First-principles data

At the DFT (r2SCAN) level, Co₂N (#224) shows a density of 6.09 g/cm³ and a states at Fermi level of 0.203 per eV per atom. As measured, Co2N (Pnnm) has a density of 7.66 g/cm³ (X-ray density).

At the DFT (r2SCAN) level, MnCo (#74) shows a bulk modulus of 139 GPa.

At the DFT (PBEsol) level, the (001) surface of Mg₂Pt₂H (#64) shows a surface energy of 1.2 J/m2.

According to DFT (r2SCAN), the (101̄3) surface of Mn₄Co₄Ni (#164) has a surface energy of 2.0 J/m2.